Calculated properties

According to MACE-MPA-0 (machine-learned potential), Sc$_3$InO$_6$ (R3) has an enthalpy of formation of -3.2 eV atom⁻¹.
According to r2SCAN, TaLiO$_3$ (C2/c) (remark: doubtful: it includes the strain energy of another functional's geometry) has an enthalpy of formation of -2.9 eV atom⁻¹. Measurements on TaLiO3 (hexagonal, R3c) find a formation enthalpy of -1419.2 kJ/mol (298 K).
At the MACE-MPA-0 (machine-learned potential) level, ordered Zr$_{0.5}$Ti$_{0.5}$SiO$_4$ (P321) (P321 configuration, 100% heteroatomic pairs) shows an enthalpy of formation of -3.1 eV atom⁻¹.
According to LAK, Al$_2$Zn$_3$S$_6$ (R3) (remark: doubtful: it includes the strain energy of another functional's geometry) has an enthalpy of formation of -1.2 eV atom⁻¹.
At the PBE+U level, Sr4TiCr6O16 (I-43m) shows an enthalpy of formation of -2.4 eV atom⁻¹.
At the PBE level, Nb7Mn3Si8 (Cmmm) shows an enthalpy of formation of -0.4 eV atom⁻¹.
At the PBE level, InNiLi$_2$ (P-43m) shows an enthalpy of formation of -0.1 eV atom⁻¹.
At the WC level, TiZr$_2$MoSi$_8$ (Amm2) (remark: doubtful: it includes the strain energy of another functional's geometry) shows an enthalpy of formation of -0.5 eV atom⁻¹.
At the MACE-MPA-0 (machine-learned potential) level, ordered Hf$_{0.25}$Ti$_{0.75}$O$_2$ (P2/m) shows an enthalpy of formation of -3.3 eV atom⁻¹.
At the PBE+D3(BJ) level, Al$_2$MgO$_4$ spinel (remark: doubtful: it includes the strain energy of another functional's geometry) shows an enthalpy of formation of -3.0 eV atom⁻¹. Experiment gives Al2MgO4 (Fd-3m) a formation enthalpy of -2299.9 kJ/mol, or -3.4053 eV/atom (298 K).
At the LDA level, Ag3Cu3Sn2 (Pm) shows an enthalpy of formation of 0.1 eV atom⁻¹.
At the MACE-MPA-0 (machine-learned potential) level, L21 AlRu$_2$Cr (remark: not the ground state) shows an enthalpy of formation of -0.4 eV atom⁻¹.
According to PET-MAD-S 1.6 (machine-learned potential), ordered Zr$_{0.25}$Ti$_{0.75}$Si (Pm) has an enthalpy of formation of -0.8 eV atom⁻¹.
According to PBE, Ru$_3$W$_3$P$_2$ (Pm) (remark: doubtful: it includes the strain energy of another functional's geometry) has an enthalpy of formation of -0.1 eV atom⁻¹.
According to PBEsol, GaB$_2$As$_3$ (P3m1) has an enthalpy of formation of 0.1 eV atom⁻¹.
At the rev-vdW-DF2 level, WTaS$_4$ (P-6m2) shows an enthalpy of formation of -1.1 eV atom⁻¹.
According to PBE+U, Pb$_2$Ir$_3$Eu$_5$ (I2$_1$3) has an enthalpy of formation of -0.3 eV atom⁻¹.
At the MACE-MPA-0 (machine-learned potential) level, Pt3NiAl4 (R3) shows an enthalpy of formation of -1.0 eV atom⁻¹.
At the PBE level, ordered Sr$_{0.5}$Ca$_{0.5}$TaO$_3$ (I-42m) shows an enthalpy of formation of -2.8 eV atom⁻¹.
According to PET-OMat-S (machine-learned potential), LuMg$_2$B$_6$ (Cmmm) has an enthalpy of formation of -0.3 eV atom⁻¹.
At the PBEsol level, VNb$_4$Ta$_3$N$_8$ (Cm) shows an enthalpy of formation of -1.3 eV atom⁻¹.
At the SevenNet-0 (machine-learned potential) level, ordered LiTa$_{0.5}$Nb$_{0.5}$S$_3$ (R3) shows an enthalpy of formation of -1.0 eV atom⁻¹.
At the SevenNet-l3i5 (machine-learned potential) level, L12 TiZn3 (Pm-3m) shows an enthalpy of formation of -0.2 eV atom⁻¹.
At the r2SCAN level, YMg$_2$CAs (P4mm) shows an enthalpy of formation of -0.6 eV atom⁻¹.
At the PBE level, Sn$_3$CdTe$_4$ (Pm-3m) shows an enthalpy of formation of -0.3 eV atom⁻¹.
According to LDA, CuNa$_2$LiS$_2$ (P-6m2) (remark: doubtful: it includes the strain energy of another functional's geometry) has an enthalpy of formation of -1.0 eV atom⁻¹.
At the r2SCAN level, CdIn2GeO6 (P-6m2) shows an enthalpy of formation of -1.5 eV atom⁻¹.
According to rev-vdW-DF2, BaTiO3 (P63/mmc) (remark: doubtful: it includes the strain energy of another functional's geometry) has an enthalpy of formation of -3.2 eV atom⁻¹. When BaTiO3 (P4mm) is measured, the formation enthalpy is -1659.8 kJ/mol (298 K).
At the r2SCAN level, YGa$_4$InN$_6$ (P3m1) (remark: doubtful: it includes the strain energy of another functional's geometry) shows an enthalpy of formation of -0.6 eV atom⁻¹.
According to MACE-MPA-0 (machine-learned potential), Heusler Ru$_2$MnSi (remark: not the ground state) has an enthalpy of formation of -0.5 eV atom⁻¹.
According to AM05, ordered In$_{0.5}$Ga$_{0.5}$P$_{0.5}$As$_{0.5}$ (R3m) has an enthalpy of formation of -0.3 eV atom⁻¹.
According to PBE, Al$_4$PbBaTe$_8$ (P422) has an enthalpy of formation of -0.7 eV atom⁻¹.